First-principles data

In the lab, GeO2 (phase not stated) shows a formation enthalpy of -138.7 kcal/mol (crystalline). When germanium(IV) oxide (GeO$_{2}$) in P6$_{4}$22, No. 181 is calculated with r2SCAN meta-GGA, the formation energy from the elements is -1.68 eV per atom.
When a neutral Sc-on-Al antisite (site 1 of 3) in ScAl3O6 in R3 (40-atom cell, from the pure elements) is calculated with r²SCAN+D3(BJ)-ATM, the formation enthalpy is -0.46 eV.
When the (010) surface of marcasite-type OsP2 in Pnnm (14.7 Å film) is calculated with PET-MAD-S 1.6 (machine-learned potential), the surface energy per unit area is 2.22 J/m².
We ran DFT (PBEsol) on Mg$_{3}$AsBi in Pm, No. 6 (remark: doubtful: this method may have relaxed the cell to another structure than the given one) and found that its mean atomic volume is 26.5 A^3/atom.
When Al$_\text{Cd}$ in Mg$_{2}$SnCdSe$_{4}$ in P4/mmm, No. 123 (1-in-4 replacement) is calculated with PET-OMat-S (machine-learned potential), the substitutional energy is -0.13 eV.
We ran DFT (PBEsol) on the (10$\bar{1}$0) surface of CsNiCl3-type cesium cadmium tribromide (6.6 Å thick layer) and found that its CBM depth below vacuum is 2.48 eV.
When the (11$\bar{2}$0) surface of Ba$_{2}$CaF$_{6}$ in P$\bar{3}$m1, No. 164 (8.5 Å thick layer) is calculated with DFT (PBEsol), the average nearest-neighbor distance ⟨d$_{NN}$⟩ is 2.410 angstrom, the slab thickness between the outermost nuclei is 6.447 angstrom and the closest atom–atom distance is 2.236 angstrom.
We ran DFT (PBE) on a neutral Pb-on-Si antisite in PbSiC2 in P-4m2 (32-atom cell) and found that its average outward displacement of the defect's nearest neighbors is 0.312 angstrom and its maximum atomic displacement in the host lattice is 0.313 angstrom.